Simulation summary

* Sb₂SeS₂ [Pnma]: r2SCAN+rVV10 density 4.89 g/cm³, energy above competing phases 2 meV/atom, cohesive energy 3.20 eV/atom